DFT results

formula & system & theory & remark & X-ray absorption onset E$_{onset}$ at the O K edge (0.25 Mb criterion) [eV] & spectral centroid E$_c$ of the oxygen K-edge absorption in the range 528 to 548 eV [eV] & photon energy of the 1st of 4 absorption maxima at the oxygen K edge [eV] & photon energy of O K-edge absorption peak 2 of 4 [eV] & E$_{peak}$ (O K-edge absorption, peak 3 of 4) [eV] & X-ray absorption peak energy E$_p$ (O K edge, 4th of 4 peaks) [eV] \\
\hline
amorphous InGaZnO4 (cooled at 3 K/ps) & O atom (neighbours Ga at 1.74 Å (which has 3 O), Zn at 1.95 Å (4 O), Zn at 2.00 Å (4 O); 3.03 Å from the defect) at an O vacancy (charge +2; the missing O was bonded to 1 In, 1 Ga and 1 Zn; nearest metals Zn at 2.2 Å, Ga at 2.5 Å, In at 2.7 Å, Ga at 3.2 Å and In at 3.4 Å), 1 eV broadening, energy scale calibrated to ZnO's measured peak & r2SCAN with half a core hole & such values missed their lab check; a learned potential made the glass & 531.54 & 538.97 & 533.0 & 534.8 & 537.4 & 543.1 \\